ScSbSe3 (R3m), Te on Sb's site by r2SCAN+rVV10 with HSE06 band edges (remark: further charges may be stable) -> transition level above valence band (+1/-3) 0.33 eV, transition level below conduction band (+1/-3) 0.91 eV
B-ditantalum pentoxide, Ru interstitial (Ru_i) by r2SCAN with HSE06 band edges (remark: further charges may be stable) -> transition level above valence band (+4/+3) 1.85 eV, transition level below conduction band (+4/+3) 2.84 eV, transition level above valence band (+3/+2) 2.15 eV, transition level below conduction band (+3/+2) 2.54 eV, transition level above valence band (+2/+1) 3.91 eV, transition level below conduction band (+2/+1) 0.78 eV
Ba3Bi2(PO4)4 (C2/c), vacant O site (VO), site 8f at 0.07 0.32 0.4 by HSE06 hybrid DFT -> transition level above valence band (+2/0) 3.20 eV, transition level below conduction band (+2/0) 2.34 eV
cubic aluminium nitride (F-43m), C atom occupying a N lattice site (CN) by HSE06 hybrid DFT -> transition level above valence band (+1/0) 0.89 eV, transition level below conduction band (+1/0) 3.67 eV, transition level above valence band (0/-1) 1.87 eV, transition level below conduction band (0/-1) 2.69 eV